1. SO<sub>2</sub> on freestanding 1L-MoS<sub>2</sub>, coverage 0.72 per nm², intact: r²SCAN+rVV10 total Bader charge summed over the adsorbate atoms, net of nuclear charge -0.04 e, vacuum-level change caused by the adsorbate 0.00 eV
2. gas-phase ligand exchange Ru(EtCp)(dmpd) + Al(CH3)3 → Ru(dmpd)(CH3) + Al(EtCp)(CH3)2, dmpd: 2,4-dimethylpentadienyl: ωB97X-D3(BJ) length of the new ruthenium–carbon bond in the first reaction product 2.05 Å, MBO of the newly formed Ru–C bond in product 1 0.91, q<sub>Hirshfeld</sub>(Ru) in product 1 0.41 e, distance between the newly bonded Al and C atoms in the second product 2.25 Å, MBO of the newly formed Al–C bond in product 2 1.87, Hirshfeld charge on Al in the second product 0.48 e
3. TiF<sub>3</sub> on Al-terminated Al<sub>3</sub>Ti(110): rev-vdW-DF2 (remark: this method missed its lab check on binding energies) ΔG<sub>ads</sub> (harmonic approximation, 200 °C, 10 Pa) -1.08 eV, ΔG<sub>ads</sub> (harmonic approximation, 300 °C, 10 Pa) -0.79 eV, ΔG<sub>ads</sub> (harmonic approximation, 400 °C, 10 Pa) -0.51 eV
4. adsorbed Al(N(CH<sub>3</sub>)<sub>2</sub>)Br on Al<sub>3</sub>Sc(111) with mixed Al/Sc termination: r²SCAN+rVV10//rev-vdW-DF2 (remark: the same calculation in rev-vdW-DF2 missed its lab check) formation energy (reference states: Al(s), HBr(g), CH<sub>4</sub>(g), NH<sub>3</sub>(g), H<sub>2</sub>(g)) -0.78 eV
5. alpha-quartz SiO<sub>2</sub>, V<sub>O</sub>–Sn<sub>Si</sub> center, charge 0, atom: O with 1 Si at 1.60 Å and 1 Sn at 1.97 Å, 2.0 Å from the defect: HSE06 ΔSCF on r²SCAN geometries (remark: such values missed their lab check) E<sub>B</sub>(O 1s) − E<sub>B</sub>(O 1s, perfect crystal) -1.27 eV
6. Os (P6<sub>3</sub>/mmc, No. 194), O interstitial migration, at the highest saddle for diffusion along [001], O next to 3 Os: DFT-r2SCAN d<sub>min</sub>(O-Os) 1.85 Å, separation of the oxygen atom from the closest ideal O-neighboring osmium lattice site 1.58 Å, oxygen hopping distance 1.13 Å
7. zinc-blende SiGe, Nb<sub>Si</sub>, an ordered alloy, net spin 1 μB at charge 0 and 2 μB at charge -1: DFT-r2SCAN (remark: such energies were too low in their lab check) classical (Franck-Condon) emission energy for radiative electron capture at charge 0 0.50 eV, vertical electron photoionization energy of the defect in charge state -1 0.55 eV, vertical emission energy for radiative hole capture at charge state -1 0.22 eV, vertical photoionization energy for hole emission from charge state 0 0.28 eV
8. lanthanum-doped GaN, hexagonal BN-like polymorph with planarity enforced, 16.7% cation-site doping, clamped to the wurtzite phase's (0001) plane at -2% biaxial strain, one quasi-random Ga40La8N48 cell: HSE06 on r²SCAN+rVV10 geometries (remark: this method missed its lab check) calculated band gap (counting any defect levels) 2.02 eV
9. amorphous HfO2 between TiN(001) electrodes, Hf atom (bonded to 6 O at 2.02 to 2.21 Å; 5.4 Å into the amorphous HfO2 from the electrode's outer plane) in a stack: DFT-r2SCAN (remark: one small model of the interface; the stack has a lower, rebuilt form) q<sub>Bader</sub>(Hf) in the ground state 2.69 e
10. a Ga dangling bond (backed by two As and one O) near the interface of Al2O3 on Ga-terminated GaAs(001), 0.5 Å into the GaAs from interface 2, the lower cation-terminated (001) face of GaAs against Al2O3, total charge 0, reaction: Ga-H → bare Ga + H in a nearby bond: HISS (remark: one path at one site in one model; not checked against measurements) forward reaction barrier 2.82 eV, reverse barrier 0.27 eV, ΔE<sub>rxn</sub> 2.55 eV
11. gaseous (SiH2O)3, name: cyclotrisiloxane: binary-encounter-Bethe (BEB) theory on Hartree-Fock orbitals with an ωB97M-V threshold (remark: not checked against measurements) Maxwellian electron-impact ionization rate coefficient at T<sub>e</sub> = 2 eV 1.4e-16 m³/s, Maxwellian electron-impact ionization rate coefficient at T<sub>e</sub> = 3 eV 1.5e-15 m³/s, Maxwellian electron-impact ionization rate coefficient at T<sub>e</sub> = 5 eV 1.2e-14 m³/s, Maxwellian electron-impact ionization rate coefficient at T<sub>e</sub> = 10 eV 7.7e-14 m³/s
12. regular Si-Si bonding site near the interface of Si(001) with Si<sub>4</sub>O<sub>5</sub>N<sub>2</sub>, 1.0 Å into the Si from interface 1, total charge +1, reaction: among the atoms of Si-H-Si, a step that breaks Si-H and Si-H and forms Si-Si and O-H: DFT-HSE06 (remark: one path at one site in one model; a more direct path may be much lower; not checked against measurements) forward reaction barrier 1.97 eV
13. bare TiN(100), 1-hexyne adsorbed, 1.16 nm² cell: r²SCAN+rVV10 (remark: not checked against measurements) molecular ΔE<sub>ads</sub> (negative for binding) -1.17 eV
14. In-Ga-Zn oxide (amorphous, 3:1:2 metal atomic ratio), In atom (bonded to 5 O; 3.84 Å from the defect) at interstitial H (charge -1; as H on metal; nearest metals Zn at 1.7 Å, In at 2.0 Å, Ga at 2.9 Å, Zn at 2.9 Å and Zn at 3.2 Å): DFT-r2SCAN (remark: such values missed their lab check, which had only other elements; a learned potential made the glass; usually not the lowest form at this charge) ¹¹⁵In C_Q -212 MHz, EFG asymmetry parameter η 0.82
15. the reaction Ru(tmm)* + O* → Ru(CH2C(CH)CH2)* + OH* on Ru(10-15), tmm: trimethylenemethane: harmonic transition-state theory on rev-vdW-DF2 (remark: this method missed its lab check on barriers) log10 of the site-normalized forward rate constant in s⁻¹ at unit coverages, 200 °C -5.5, log10 of the site-normalized forward rate constant in s⁻¹ at unit coverages, 300 °C -2.4, log10 of the site-normalized forward rate constant in s⁻¹ at unit coverages, 400 °C -0.1, log10(k<sub>rev</sub>/s⁻¹) at 300 °C, per site at unit coverages -0.2
16. amorphous InGaZnO4 (cooled at 3 K/ps), Zn atom (bonded to 4 O; 3.74 Å from the defect) at an O vacancy holding two H (charge +2; as one H on metal and a hydroxyl; the missing O was bonded to 2 In, 1 Ga and 1 Zn; nearest metals Ga at 1.9 Å, Zn at 2.1 Å, In at 2.3 Å, In at 2.5 Å and Zn at 3.3 Å): LAK on r²SCAN geometries (remark: such values missed their lab check; a learned potential made the glass) ⁶⁷Zn quadrupolar coupling constant C_Q -11.6 MHz